aqueous [SiO2F2]²⁻, tetrahedral, singlet | B3LYP-D4/C-PCM with 12 explicit outer waters | mean distance from silicon to the coordinated fluorine atoms: 1.637 Å | mean bond length ⟨Si–O_oxo⟩: 1.588 Å | number of H-bonds donated to outer-shell waters: 0.00 | number of HOH···solute hydrogen bonds from the outer waters: 7
[SiF6]²⁻ in aqueous solution, geometry: octahedral, multiplicity: 1 | B3LYP-D4/C-PCM with 12 explicit outer waters | mean distance from silicon to the coordinated fluorine atoms: 1.709 Å | number of H-bonds donated to outer-shell waters: 0.00 | number of HOH···solute hydrogen bonds from the outer waters: 6
aqueous [SiF4(OH)(H2O)]⁻, octahedral, singlet | B3LYP-D4/C-PCM with 12 explicit outer waters | mean distance from silicon to the coordinated fluorine atoms: 1.712 Å | mean silicon–oxygen distance for coordinated OH⁻: 1.718 Å | mean Si–O(aqua) distance: 1.870 Å | number of H-bonds donated to outer-shell waters: 3 | number of HOH···solute hydrogen bonds from the outer waters: 5